PET-OMAD-S (machine-learned potential) run on chalcopyrite zinc germanium diarsenide, +2.4% biaxial strain in the (001) plane finished: E(ε) − E(0) = 7.925 meV atom⁻¹, mean in-plane normal stress in the tension-positive convention = 2.224 GPa
vdW-DF3-opt2 run on beta-aluminium titanate in Cmcm, No. 63, +2% uniaxial strain along [001], other dimensions held finished: E(ε) − E(0) = 3.458 meV atom⁻¹, uniaxial stress (+ tensile, − compressive) = 5.324 GPa
TPSS run on zirconium orthogermanate in Cmmm, No. 65, -0.75% biaxial strain in the (010) plane finished: E(ε) − E(0) = 2.859 meV atom⁻¹, mean in-plane normal stress in the tension-positive convention = -4.995 GPa
PET-OMAD-S (machine-learned potential) run on SnGe3 in P-4m2, -0.5% biaxial strain in the (001) plane finished: E(ε) − E(0) = 0.313 meV atom⁻¹, mean in-plane normal stress in the tension-positive convention = -0.392 GPa